First-principles data

compound; symmetry; case; functional; result
Ni4PtCo4; I4/mmm, tetragonal; +2.4% uniaxial deformation along [100]; r²SCAN; "electronic DOS in a window of about ±0.2 eV centered on the Fermi energy 0.880 states/eV per atom; spin polarization P close to the Fermi level -67.67 %; largest on-site spin moment 1.977 Bohr magnetons; energy relative to the unstrained structure 4.820 meV per atom; σ_uniaxial (tensile > 0) 5.140 GPa"
Ge5Se6; R-3m; -; rev-vdW-DF2; "calculated density 5.589 g/cm³; average distance from each atom to its closest neighbor 2.667 Å; cell length a 3.873 Å; unit-cell edge length c 57.42 Å; mean distance between the Se site and its first-shell neighbors 2.780 Å"
Zn3Li4; P6/mmm, hexagonal; -; r²SCAN; "electronic DOS in a window of about ±0.2 eV centered on the Fermi energy 0.313 states/eV per atom; energy relative to the I4/mmm phase -53.87 meV per atom"
WCo7; Fm-3m; +2% biaxial strain in the (001) plane; r²SCAN; magnetic moment 1.13 μB/atom